Calculated properties

Compound  Space group  Functional  Shear modulus G [GPa]  Young's modulus [GPa]
Mg3Pd13Si2  P4/mmm  DFT (r2SCAN)  50  135